When Sc3Cu2Ga (P-3m1) is calculated with DFT-r2SCAN, the absorption of a small sphere in water (400 to 700 nm) is 19 μm²/μm³ and the absorption of a small sphere in water (700 to 1350 nm) is 9.9 μm²/μm³.

We ran DFT-r2SCAN on PdRuF6 (R-3) and found that its net magnetic moment is 0.00 μB/atom.

We ran DFT-r2SCAN on Y2Zn3Si (Pmc21) and found that its field gradient Vzz (Si) is -0.73 ×10²¹ V/m² and its field gradient's asymmetry (Si) is 0.76.

We ran DFT-r2SCAN on Ca2AgAl (P4/mmm) and found that its states at the Fermi level is 0.60 per eV per atom.